Simulation summary

Calculations on PtPd6V2 (C2/m, no. 12) with r2SCAN meta-GGA yield a magnitude of the spin contribution to the vanadium magnetic moment in the presence of SOC of 1.59 μB.

Calculations on Rh3AlLi4O8 (R-3m, no. 166) with r2SCAN meta-GGA yield a first-neighbor distance r(Al–O) of 1.93 Å, a first-neighbor distance r(Rh–O) of 2.04 Å and a first-neighbor distance r(Li–O) of 2.12 Å.

Calculations on Au3IrMg4 (P4/mmm, no. 123) with r2SCAN meta-GGA yield a plasma frequency of 6.41 eV, an rms band velocity at the Fermi level of 10.3 ×10⁵ m/s, a ρλ of 12.9 ×10⁻¹⁶ Ω m², an ω_p,min of 6.23 eV, a maximum plasma energy ħω_p of 6.50 eV and a resistivity scaling figure of merit ρλ for the best axis of 12.6 ×10⁻¹⁶ Ω m².

Calculations on Cr3V4 (R-3m, no. 166) with r2SCAN meta-GGA yield a N(E_F) of 0.93 per eV per atom.

With r2SCAN meta-GGA, we obtain for L21 MnRu2Ge an interband ε_2 at 0.5 eV of 25, an interband ε_2 at 0.75 eV of 20, an interband ε_2 at 1 eV of 19, an interband ε_2 at 1.25 eV of 20, an interband ε_2 at 1.5 eV of 21 and an interband ε_2 at 2 eV of 25.

With r2SCAN meta-GGA, we obtain for Sn2Ni2NbSc (Pmn21, no. 31) a theoretical E_g (direct) of 0.55 eV and a theoretical E_g^SOC of 0.41 eV.

Calculations on C4H12N2O10P2V2 (P21/c, no. 14) with r2SCAN+U+rVV10 yield a mean atomic spin moment of vanadium including its induced spin density of 1 μB.

With r2SCAN meta-GGA, we obtain for Ni5ZrSi2 (Immm, no. 71) a PDOS(E_F) of zirconium 4d orbitals per eV per atom of Zr of 0.67, a PDOS(E_F) of nickel 3d orbitals per eV per atom of Ni of 0.68 and a PDOS(E_F) of silicon 3p orbitals per eV per atom of Si of 0.29.

With r2SCAN+U, we obtain for Ti6CCl12 (P1) a valence band effective density of states N_v at room temperature of 9.9e+20 per cm³, a valence-band separation E_v1 − E_v2 within the VBM spin channel of 0.22 eV and a separation of the valence-band edges of the two spin channels of 0.02 eV.

With r2SCAN+rVV10, we obtain for PuK3Br7 (Cm, no. 8) a first-neighbor distance r(Pu–Br) of 2.76 Å and a first-neighbor distance r(K–Br) of 3.05 Å.

With r2SCAN+U, we obtain for Mn2YCaO6 (Pmn21, no. 31) a shear modulus of 77.8 GPa, a Young's modulus (Y) of 205 GPa, a negative ratio of transverse to axial strain of 0.32, a ρ of 5.15 g/cc, a hydrostatic bulk modulus of 187 GPa and a universal anisotropy index (5G_V/G_R + K_V/K_R − 6) of 0.41.

Calculations on ZrHoSb (I4/mmm, no. 139) with r2SCAN+rVV10 yield a N(E_F) of 0.93 per eV per atom.

Calculations on MgLaSi (C2/m, no. 12) with r2SCAN meta-GGA yield a ρλ along the worst axis of 60.0 ×10⁻¹⁶ Ω m².

Calculations on Sn2Pd8Ge (Immm, no. 71) with r2SCAN meta-GGA yield a DOS at E_F with SOC of 0.38 per eV per atom.

Experimentally, As (γ, yellow, cubic) has a formation enthalpy of 3.5 kcal/mol (298 K). Calculations on arsenic (Pm-3m, no. 221) with r2SCAN meta-GGA yield a heat of formation of 0.2 eV/atom.

Calculations on La2Rh4InGa3 (P-4m2) with r2SCAN meta-GGA yield a 450 nm reflectance of 53 %, a 550 nm reflectance of 56 %, a 633 nm reflectance of 54 % and a 650 nm reflectance of 53 %.